Simulation summary

Calculations on C2H2AgClN2S2 (P212121) with r2SCAN+rVV10 yield an electron occupation of the 4d subshell per silver atom of 9.9, an occupied Ag 4d band center relative to the valence band maximum of -2.35 eV, an electron occupation of the 2p subshell per carbon atom of 2.4, an occupied C 2p band center relative to the valence band maximum of -5.96 eV, an electron occupation of the 2p subshell per nitrogen atom of 3.3 and an occupied N 2p band center relative to the valence band maximum of -6.23 eV.
Calculations on Ca2 La1 O6 Rh1 (P21/c) with DFT (r2SCAN) yield an electron occupation of the 2p subshell per oxygen atom of 4.9 and an EF-referenced center of mass of the occupied O 2p partial DOS of -2.65 eV.
Calculations on MnMo2Se4S2 (Cc) with r2SCAN+rVV10 yield an electron occupation of the 3d subshell per manganese atom of 5.4, an occupied Mn 3d band center relative to the valence band maximum of -3.47 eV, an electron occupation of the 4d subshell per molybdenum atom of 5.2, an occupied Mo 4d band center relative to the valence band maximum of -2.97 eV, an electron occupation of the 4p subshell per selenium atom of 4.2 and an occupied Se 4p band center relative to the valence band maximum of -3.50 eV.
Calculations on Ca1 Co1 La1 Y2 (P4/mmm) with DFT (r2SCAN) yield an electron occupation of the 5d subshell per lanthanum atom of 2.7, an EF-referenced center of mass of the occupied La 5d partial DOS of -1.52 eV, an electron occupation of the 4f subshell per lanthanum atom of 0.2, an EF-referenced center of mass of the occupied La 4f partial DOS of -1.18 eV, an electron occupation of the 4d subshell per yttrium atom of 2.0 and an EF-referenced center of mass of the occupied Y 4d partial DOS of -1.39 eV.
With DFT (r2SCAN), we obtain for As1 La1 P1 Pd2 (P4/nmm) an electron occupation of the 4s subshell per arsenic atom of 1.6, an EF-referenced center of mass of the occupied As 4s partial DOS of -11.36 eV, an electron occupation of the 4p subshell per arsenic atom of 3.4, an EF-referenced center of mass of the occupied As 4p partial DOS of -4.05 eV, an electron occupation of the 3p subshell per phosphorus atom of 3.7 and an EF-referenced center of mass of the occupied P 3p partial DOS of -3.89 eV.
Calculations on Ca2 Nb1 O6 Sc1 (C2/m) with DFT (r2SCAN) yield an electron occupation of the 3d subshell per scandium atom of 1.2, an occupied Sc 3d band center relative to the valence band maximum of -2.37 eV, an electron occupation of the 4d subshell per niobium atom of 2.5, an occupied Nb 4d band center relative to the valence band maximum of -3.40 eV, an electron occupation of the 2p subshell per oxygen atom of 5.1 and an occupied O 2p band center relative to the valence band maximum of -1.75 eV.
With r2SCAN+U, we obtain for Cs1 F6 Na1 Np1 (P-31c) an electron occupation of the 5p subshell per cesium atom of 6.0, an occupied Cs 5p band center relative to the valence band maximum of -6.45 eV, an electron occupation of the 6d subshell per neptunium atom of 1.2, an occupied Np 6d band center relative to the valence band maximum of -4.25 eV, an electron occupation of the 5f subshell per neptunium atom of 3.6 and an occupied Np 5f band center relative to the valence band maximum of -0.77 eV.
Calculations on Ac3 Cs3 Se8 Th1 (R-3m) with r2SCAN+rVV10 yield an electron occupation of the 5p subshell per cesium atom of 6.0, an occupied Cs 5p band center relative to the valence band maximum of -7.58 eV, an electron occupation of the 6d subshell per actinium atom of 1.7, an electron occupation of the 5f subshell per actinium atom of 0.4, an occupied Ac 5f band center relative to the valence band maximum of -1.77 eV and an electron occupation of the 6d subshell per thorium atom of 2.2.
With r2SCAN+rVV10, we obtain for Bi1 Sn4 (R-3m) an electron occupation of the 5s subshell per tin atom of 1.7, an EF-referenced center of mass of the occupied Sn 5s partial DOS of -6.51 eV, an electron occupation of the 5p subshell per tin atom of 2.2, an EF-referenced center of mass of the occupied Sn 5p partial DOS of -3.44 eV, an electron occupation of the 6s subshell per bismuth atom of 1.9 and an EF-referenced center of mass of the occupied Bi 6s partial DOS of -10.92 eV.
Calculations on Zn(NO3)2·2H2O (P21/c) with r2SCAN+rVV10 yield an electron occupation of the 3d subshell per zinc atom of 10, an occupied Zn 3d band center relative to the valence band maximum of -4.04 eV, an electron occupation of the 2p subshell per nitrogen atom of 1.8, an occupied N 2p band center relative to the valence band maximum of -7.88 eV, an electron occupation of the 1s subshell per hydrogen atom of 0.4 and an occupied H 1s band center relative to the valence band maximum of -7.13 eV.
With DFT (r2SCAN), we obtain for Na2 O12 Se4 Zn3 (C2/c) an electron occupation of the 3d subshell per zinc atom of 9.9, an occupied Zn 3d band center relative to the valence band maximum of -4.57 eV, an electron occupation of the 4p subshell per selenium atom of 2.1, an occupied Se 4p band center relative to the valence band maximum of -4.93 eV, an electron occupation of the 2p subshell per oxygen atom of 5.0 and an occupied O 2p band center relative to the valence band maximum of -2.89 eV.
Calculations on Al2 H2 Sr1 (P-3m1) with DFT (r2SCAN) yield an electron occupation of the 3p subshell per aluminum atom of 2.5, an EF-referenced center of mass of the occupied Al 3p partial DOS of -2.91 eV, an electron occupation of the 1s subshell per hydrogen atom of 1.3 and an EF-referenced center of mass of the occupied H 1s partial DOS of -5.31 eV.
With DFT (r2SCAN), we obtain for Ca1 Ge2 Ni1 Zn1 (I-4m2) an electron occupation of the 3d subshell per nickel atom of 9.0, an EF-referenced center of mass of the occupied Ni 3d partial DOS of -1.67 eV, an electron occupation of the 3d subshell per zinc atom of 9.9, an EF-referenced center of mass of the occupied Zn 3d partial DOS of -7.78 eV, an electron occupation of the 4s subshell per germanium atom of 1.6 and an EF-referenced center of mass of the occupied Ge 4s partial DOS of -9.06 eV.
With r2SCAN+rVV10, we obtain for H1 K1 Se1 (P21/m) an electron occupation of the 3p subshell per potassium atom of 6.0, an occupied K 3p band center relative to the valence band maximum of -12.92 eV, an electron occupation of the 1s subshell per hydrogen atom of 0.8, an occupied H 1s band center relative to the valence band maximum of -5.77 eV, an electron occupation of the 4p subshell per selenium atom of 4.9 and an occupied Se 4p band center relative to the valence band maximum of -1.28 eV.
With DFT (r2SCAN), we obtain for Bi1 C2 S1 Zr4 (P-6m2) an electron occupation of the 4d subshell per zirconium atom of 3.0, an EF-referenced center of mass of the occupied Zr 4d partial DOS of -3.23 eV, an electron occupation of the 2p subshell per carbon atom of 3.3, an EF-referenced center of mass of the occupied C 2p partial DOS of -3.53 eV, an electron occupation of the 6s subshell per bismuth atom of 1.7 and an EF-referenced center of mass of the occupied Bi 6s partial DOS of -11.69 eV.
Calculations on ZrNiBC (P4/nmm) with DFT (r2SCAN) yield an electron occupation of the 2p subshell per carbon atom of 3.3 and an EF-referenced center of mass of the occupied C 2p partial DOS of -4.18 eV.